First-principles data

formula  space group  functional  remark  formation energy from the elements [eV per atom]  measured
ZrV4W  F-43m, #216  PET-OMat-S (machine-learned potential)  -  0.0  -
NbPt3  P63/mmc, #194  SCAN  -  -0.8  -
magnesium selenate (MgSeO4)  I-4, #82  RPA@r2SCAN  -  -1.6  MgSeO4 (phase not stated): formation enthalpy = -968.51 kJ/mol (298 K)
CdBiSbTe  R3m, #160  DFT (LDA)  -  0.0  -
SrAgLiGe2  I-4m2, #119  AM05  doubtful: it includes the strain energy of another functional's geometry  -0.4  -
Ti3Mo3Ge2Si  P-62m  DFT-HSE06  -  -0.6  -
Y3Sb2Se  P-3m1, #164  SCAN  -  -1.5  -
ordered Mg0.25Zn0.75O  P-4m2, #115  MS2  -  -1.7  -
Mn5Fe3N2  I4/mmm, #139  DFT (LDA)  doubtful: it includes the strain energy of another functional's geometry  -0.1  -
Ag2CuSbS4  I-42m, #121  rMS-RPBEl  doubtful: it includes the strain energy of another functional's geometry  0.0  -
Ti6CN5  P-31m, #162  rSCAN  -  -1.7  -
Mg2Sc2Cd3Zn  P-4m2, #115  DFT-r2SCAN  -  -0.3  -
Zn3STe2  Imm2, #44  AM05  -  -0.5  -
NiBiIn4  P4/mmm, #123  r2SCAN+rVV10  -  -0.1  -
Sc2Zr3Zn2  R3m, #160  DFT-HSE06  -  -0.2  -
RbNaS  P-6m2, #187  RPA@r2SCAN  -  -1.3  -